Computed values

When KTm₂Cu₃Se₅ (Cmcm) is calculated with r2SCAN+rVV10, the ΔE_f is -1.31 eV per atom.

We ran DFT (r2SCAN) on delafossite CuTaN₂ and found that its ΔE_f is -0.70 eV per atom.

We ran DFT (r2SCAN) on calcium ferrite-type NaMn₂O₄ and found that its ΔE_f is -2.10 eV per atom.

When Ca5B2 (C2/c) (no spin) is calculated with DFT (r2SCAN), the ΔE_f is 0.27 eV per atom.

When K₂CuAs (Cmcm) is calculated with r2SCAN+rVV10, the ΔE_f is -0.45 eV per atom.

We ran DFT (r2SCAN) on Zr23S32 (P1) and found that its ΔE_f is -1.81 eV per atom.

We ran revTPSS on BaLa₄Ag₅ (P4/mmm) and found that its ΔE_f is -0.17 eV per atom.

When Ge₃Te₄ (R3̄m) is calculated with r2SCAN+D4, the ΔE_f is -0.02 eV per atom.